Ba₅N₆Ti₂ (P1̄, #2) | r²SCAN | volume: 20 Å³ per atom
Fe₈Ga₇O₄₈PtTe₈ (P312, #149) | HSE06 | volume: 11 Å³ per atom